According to LDA (VWN), Ag₄Zn₅Al(110) [P4/mmm] (7.9 Å thick film) has a DOS within ~0.2 eV of E_F of 0.333 states/eV per atom.